First-principles data

When C on Si's site next to Cl on C's site in 4H-SiC (space group P63mc) (on the hexagonal site of C and the quasi-cubic site of Si, net spin 0 μB at charge +1 and 1 μB at charge 0) is calculated with HISS (remark: such values missed their lab check), the vertical photoionization energy (electron release from charge 0) is 1.50 eV, the vertical emission energy if radiative (hole capture at charge 0) is 2.18 eV and the vertical photoionization energy (hole release from charge +1) is 3.66 eV.